First-principles data

Task: estimate the SCAN0 result for MgZnCdS₂Se (space group No. 9) (remark: doubtful: it includes the strain energy of another functional's geometry).
Answer: ΔH_mix relative to Mg₂CdS₂Se (Cmc21) and Zn₂CdS₂Se (Cmc21) 2.673 meV per atom

Task: estimate the HSE result for Mg3ZnCd2S4Se2 (space group P1).
Answer: ΔH_mix relative to Mg₂CdS₂Se (Cmc21) and Zn₂CdS₂Se (Cmc21) 2.517 meV per atom